MnPtAs in F-43m, in the unit cell of MnPtSb by LDA -> DOS within ~0.2 eV of E_F 0.346 states/eV per atom, avg. Fermi velocity v_F 5.687 10⁵ m/s, spin polarization around the Fermi energy 53.97 %, maximum spin magnetic moment on a single atom 3.819 μ_B
GeSc2S2Te2 in R3m, on the lattice of GeAs2S2Te2 by r2SCAN -> DOS within ~0.2 eV of E_F 0.582 states/eV per atom